Computed values

Within DFT-r2SCAN, Th segregated at the Σ5 (210)[001] symmetric tilt grain boundary in fcc Ir (solute replacing Ir at 1.9 Å from the GB plane, coverage of 1 atom per 0.83 nm²) (remark: this method missed its lab check) is found to have a segregation energy from a substitutional site in bulk Ir (negative if bound) of -2.85 eV.

Within DFT-r2SCAN, interfacial Al in the Ir(111)/N-TiN(111) coincidence interface (N-terminated TiN) (one solute per 1.02 nm² of interface, lattice-matched at 16:13 surface cells with a 13.9° twist, mismatch strain of 0.8% and 0.8% taken up by TiN) (remark: not checked against measurements; an idealized interface, with no sites tried inside the TiN) is found to have a segregation energy from a substitutional site in bulk Ir (negative if bound) (most stable site) of -0.81 eV.